Simulation summary

- SiO2 on the polar faces of GaN, N dangling bond (backed by three Ga) (charge -1; 1.0 Å into the GaN from the interface at the N face (000-1) of GaN; nearest its centre are N at 0.0 Å, Ga at 1.8 Å and Ga at 1.8 Å) in a stack: PBEsol on HSE06 geometries (remark: atoms' shifts narrowly missed their lab check; one small model of the interface) initial-state O 1s BE with the defect minus that without it, for one atom 3.1 Å from the defect center -0.78 eV, change in N 1s binding energy on introducing the defect (initial-state model, 4-atom average at 3.2 Å from the defect centre) -0.48 eV, initial-state O 1s BE with the defect minus that without it, for one atom 3.2 Å from the defect center -0.59 eV, initial-state N 1s BE with the defect minus that without it, for one atom 3.3 Å from the defect center -0.50 eV, initial-state O 1s BE with the defect minus that without it, for one atom 3.4 Å from the defect center -0.58 eV
- gaseous Zr(NMe2)3(OtBu): PBE0-D3(BJ) Zr-N bond length (central atom to ligand) 2.046 Å, Zr-O bond length (central atom to ligand) 1.941 Å, q(Zr) of the central atom, IAO 1.43 e, q(Zr) of the central atom from Bader analysis 2.45 e
- gaseous MoHCl2⁺, triplet, cation of: dichlorohydridomolybdenum: ωB97X-D3(BJ) interatomic distance d(Mo-H) 1.657 Å, molybdenum–chlorine distance (centre to ligand) 2.144 Å, Cl–Mo–Cl valence angle 131 °, bond angle ∠(Cl–Mo–H) 103 °
- ionization of aqueous C2H6O2 to C2H5O2⁻ and H⁺, ligand, in any protonation state: ethylene glycol: ωB97M-V/SMD//B3LYP-D4 with 12 explicit outer waters plus a DLPNO-CCSD(T) correction found without them (remark: the method's mean absolute error on like measurements is 1.0 log units) pK_a at 25 °C 14.0
- glassy InGaZnO4, O atom (bonded to 2 In and 1 Ga; 2.87 Å from the defect) at an O vacancy holding two H (charge +2; as one H on metal and a hydroxyl; the missing O was bonded to 2 In and 1 Ga; nearest metals Ga at 1.8 Å, In at 2.1 Å, In at 3.0 Å, Ga at 3.7 Å and Ga at 3.7 Å): LAK on r2SCAN geometries (remark: such values missed their lab check; a learned potential made the glass) ¹⁷O quadrupole coupling C_Q (eQV_zz/h) 3.66 MHz
- CHNC(CH3)NC on Co(0001): optB88-vdW//rev-vdW-DF2 (remark: the same calculation in rev-vdW-DF2 missed its lab check; some starts fell apart, so it may be short-lived) formation energy referenced to gas-phase CH4, NH3 and H2 5.16 eV
- silicon, Co on a lattice site (Co_Si), charge -2, spin 3/2, about Td symmetry, nucleus: Si with 4 Si at 2.35 to 2.36 Å, 7.71 Å from the atom with the most spin, mean of 12 alike: HSE (remark: sensitive to the k-mesh; the isotropic part lacks core polarization) eigenvalue of A(²⁹Si) closest to zero -1.20 MHz, ²⁹Si hyperfine parameter A2 (principal values ordered by magnitude) -1.25 MHz, ²⁹Si A-tensor eigenvalue of greatest magnitude -1.86 MHz
- orthorhombic V3B4 [#71], r2SCAN-relaxed structure, a < b < c: PBEsol + Boltzmann transport with a constant mean free path (remark: the same calculation in r2SCAN missed its lab check) ordinary Hall coefficient R0 at 295 K in a weak field parallel to a (negative for electron-like carriers) -2.33 ×10⁻¹⁰ m³/C, ordinary Hall coefficient R0 at 295 K in a weak field parallel to b (negative for electron-like carriers) -0.618 ×10⁻¹⁰ m³/C, ordinary Hall resistivity per unit field ρH/B at 295 K for weak B along c (negative for electron-like conduction) -1.32 ×10⁻¹⁰ m³/C, directionally averaged low-field Hall coefficient R0 at T = 295 K -1.42 ×10⁻¹⁰ m³/C
- charge-compensated Al/Ga co-doped polar orthorhombic Hf0.5Zr0.5O2 (Pca2_1) with Al on 6.25% and Ga on 6.25% of cation sites and vacancies on 3.12% of O sites, cell and ions relaxed to zero stress, single Hf14Zr14Al2Ga2O62 SQS cell, single-domain state, 1 along the long axis, 3 along P measured from the fluorite phase: DFT-LDA (remark: not checked against measurements) elastic tensor component C44 63 GPa, elastic tensor component C55 56 GPa, elastic tensor component C66 79 GPa
- the gas-phase abstraction AlH(CH3)2 + CH3 → Al(CH3)2 + CH4: PW6B95-D3(BJ)//ωB97X-D3(BJ) enthalpy change of the reaction at 298 K -89.1 kJ mol⁻¹
- the gas-phase dissociation ZrCl(NH2)3⁺ → ZrCl(NH2)2⁺ + NH2: ωB97M-V//ωB97X-D3(BJ) (remark: not checked against measurements) E_diss at 0 K 2.01 eV
- magnesium aluminum oxide spinel [#227], La dopant on a Mg site (La_Mg): DD-RSH-CAM (remark: this charge state isn't settled) nearest-neighbour La–O distance, charge state +1 2.16 Å, lanthanum displacement from the lattice site in the +1 charge state 0.01 Å
- α-silicon nitride [#159], vanadium dopant on a Si site, Wyckoff 6c, CN = 4 (N), d_avg = 1.74 Å: r2SCAN with HSE06 band edges (remark: less sure for a partly filled d or f shell; the carriers may be the host's own; a charge may not be stable; the host's gap may be too narrow; this method missed its lab check) charge-state transition level (-2/-1) referenced to the VBM 5.75 eV, charge-state transition level (-2/-1) under the CBM 0.38 eV
- CH5N binding to [In(H2O)6]³⁺ in water (giving [In(CH5N)(H2O)5]³⁺ + H2O), ligand, in any protonation state: methylamine: ωB97M-V/SMD//B3LYP-D4 with no outer waters (remark: this method missed its lab check; the method's mean absolute error on like measurements is 8.1 log units) log₁₀ K_bind (25 °C) 6.7, standard reaction Gibbs energy at 25 °C -38.0 kJ mol⁻¹
- gaseous Rh(CNMe), name: (methyl isocyanide)rhodium: ωB97M-V//ωB97X-D3(BJ) GS spin multiplicity 2
- gaseous SnH2⁺, doublet, in loosely held pieces, cation of: tin dihydride: ωB97X-D3(BJ) Hirshfeld charge on Sn 0.86 e, Hirshfeld net atomic charge on each hydrogen 0.07 e, spin population (Hirshfeld) of the tin atom 0.97, Hirshfeld ρs per H atom 0.02
- monoclinic hafnium dioxide [#14], Al dopant on a Hf site (Al_Hf), μ_tot(q = +1) = 2 μB, μ_tot(q = 0) = 1 μB: r²SCAN (remark: the same atoms are lower as another defect; one charge would lose its carrier to a band; the host also self-traps holes; from an extrapolated curve; such barriers missed their lab check, and real ones can be far lower) classical activation energy for hole capture at charge 0, from the CC diagram 0.18 eV, non-radiative hole-capture barrier by Marcus theory, starting from charge state 0 0.18 eV
- aqueous complexation reaction [TiO(OH)4]²⁻ + C3H4O4 = [TiO(C3H2O4)(OH)2]²⁻ + 2 H2O, ligand, in any protonation state: malonate: PBE0-D3(BJ)/SMD//B3LYP-D4 with no outer waters (remark: not checked against measurements, and ωB97M-V/SMD's mean absolute error on binding constants is 8.1 log units) base-10 logarithm of the equilibrium constant at 25 °C 21.7
- anatase TiO2 with 1 Ba for Ti and 2 F for O in 16 formula units, lowest arrangement found, stress-free, space group P-4m2: r2SCAN+rVV10 (remark: not checked against measurements) mean bond distance around Ti 1.937 Å, effective coordination number (ECoN) of Ti 5.7, mean bond distance around Ba 2.522 Å, effective coordination number (ECoN) of Ba 6
- Al0.67Sc0.33N (wurtzite), Ga content 8.33% of cation sites, (0001) layer under equibiaxial strain of 0%, one Al28Sc16Ga4N48 special quasi-random cell, domain-wall-free polarity inversion through the h-BN-like layered structure: r²SCAN (remark: the same calculation in r2SCAN+rVV10 missed its lab check; real films switch at far lower fields) intrinsic Ec from the steepest slope of the path (forward) 23.1 MV/cm, ideal coercive field from the steepest point of the switching energy profile, backward 23.3 MV/cm
- gas-phase dissociative ionization e⁻ + Ru(PhEt)(chd) → Ru(chd) + PhEt⁺ + 2 e⁻, PhEt: ethylbenzene, chd: 1,3-cyclohexadiene: r2SCAN-D4//ωB97X-D3(BJ) (remark: not checked against measurements) thermochemical threshold at 0 K 11.66 eV
- gaseous GeF2Br, name: bromodifluorogermyl radical: ωB97X-D3(BJ) harmonic vibrational wavenumber (mode 1 of 6, in increasing order) 138 cm-1, harmonic vibrational wavenumber (mode 2 of 6, in increasing order) 177 cm-1, harmonic vibrational wavenumber (mode 3 of 6, in increasing order) 238 cm-1, harmonic vibrational wavenumber (mode 4 of 6, in increasing order) 320 cm-1, harmonic vibrational wavenumber (mode 5 of 6, in increasing order) 706 cm-1, harmonic vibrational wavenumber (mode 6 of 6, in increasing order) 715 cm-1
- amorphous indium gallium oxide with an atomic In:Ga ratio of 1:5, O atom (bonded to 1 In and 2 Ga at 1.83 to 2.12 Å), sample 2, generated by quenching, no defect introduced: LAK on r2SCAN geometries (remark: such values missed their lab check; a learned potential made the glass) ¹⁷O quadrupole coupling C_Q (eQV_zz/h) 5.96 MHz
- bond scission of adsorbed C2H5 that gives CH3* and CH2* on the Si-terminated (10-12) surface of NbSi2: harmonic transition-state theory on rev-vdW-DF2 (remark: this method missed its lab check on barriers; the surface itself rearranges) log10(k1/s⁻¹), forward step, T = 200 °C -6.2, log10(k1/s⁻¹), forward step, T = 300 °C -2.8, log10(k1/s⁻¹), forward step, T = 400 °C -0.4, 300 °C reverse rate constant per site at unit coverages, log10(k/s⁻¹) -4.7